We ran r²SCAN+rVV10, against HSE06's band edges on interstitial H in beta-SnS in Cmcm and found that its E_f(H_i⁺, EF = E_VBM) is 1.23 eV. We ran r²SCAN, against HSE06's band edges on the point defect H_i in Al1 As1 Ga1 Sb1 in No. 160 and found that its E_f(H_i⁺, EF = E_VBM) is 1.39 eV. When the point defect H_i in Cd1 Hg1 Se2 in No. 115 is calculated with r²SCAN+rVV10, against HSE06's band edges, the E_f(H_i⁺, EF = E_VBM) is 0.57 eV. We ran r²SCAN+rVV10, against HSE06's band edges on the point defect H_i in Bi1 Na2 Rb1 in No. 59 and found that its E_f(H_i⁺, EF = E_VBM) is 0.80 eV. When the point defect H_i in Ca3 Pt1 Sb2 in No. 62 is calculated with r²SCAN+rVV10, against HSE06's band edges, the E_f(H_i⁺, EF = E_VBM) is 1.31 eV. We ran the study of a defect (r²SCAN+rVV10, against HSE06's band edges) on the point defect H_i in cadmium selenide in No. 154 and found that its E_f(H_i⁺, EF = E_VBM) is 0.53 eV and its defect formation energy (DFE) with EF at the center of the band gap, under defect-favoring growth conditions is 1.15 eV.